DFT results

[ωB97M-V//ωB97X-D3(BJ)] gas-phase dissociation GeH2(PMe3) → GeH2 + PMe3 (remark: not checked against measurements): ΔE_diss(0 K) = 1.37 eV
[ωB97M-V//ωB97X-D3(BJ)] Y–Cl bond in gas-phase YCl (remark: not checked against measurements; an atom's spin-orbit lowering may be too small): ΔE_diss(0 K) = 5.22 eV
[PBE0-D3(BJ)//ωB97X-D3(BJ)] the gas-phase dissociation IrCp(CO)(CNMe) → IrCp(CNMe) + CO, CNMe: methyl isocyanide (remark: not checked against measurements; a ground state's spin is unsure): ΔE_diss(0 K) = 3.13 eV
[r2SCAN-D4//ωB97X-D3(BJ)] TiClBr₂ → TiBr₂ + Cl (gas phase) (remark: not checked against measurements): ΔE_diss(0 K) = 4.65 eV
[ωB97M-V//ωB97X-D3(BJ)] gas-phase dissociation GaMe3(OH2) → GaMe2(OH2) + CH3 (remark: not checked against measurements): ΔE_diss(0 K) = 3.32 eV
[CCSD(T)//ωB97X-D3(BJ)] gas-phase dissociation InMeBr → InMe + Br (remark: not checked against measurements): ΔE_diss(0 K) = 2.17 eV
[PBE0-D3(BJ)//ωB97X-D3(BJ)] BaF₂ → BaF + F (gas phase) (remark: not checked against measurements): ΔE_diss(0 K) = 5.89 eV
[CCSD(T)//ωB97X-D3(BJ)] IrCl₂Br₂ → IrClBr₂ + Cl (gas phase) (remark: not checked against measurements; a ground state's spin is unsure): ΔE_diss(0 K) = 2.17 eV
[CCSD(T)//ωB97X-D3(BJ)] the gas-phase dissociation ReO3(OH) → ReO2(OH) + O (remark: not checked against measurements; some of this molecule's thresholds have a large triples correction): ΔE_diss(0 K) = 5.84 eV
[r2SCAN-D4//ωB97X-D3(BJ)] the gas-phase dissociation SiMe(OEt)2 → Si(OEt)2 + CH3 (remark: not checked against measurements): ΔE_diss(0 K) = 1.80 eV
[PBE0-D3(BJ)//ωB97X-D3(BJ)] NbO(OH) → Nb(OH) + O (gas phase) (remark: not checked against measurements): ΔE_diss(0 K) = 7.24 eV
[r2SCAN-D4//ωB97X-D3(BJ)] gas-phase dissociation Bi(NMe2)3 → Bi(NMe2)2 + NMe2 (remark: not checked against measurements): ΔE_diss(0 K) = 1.72 eV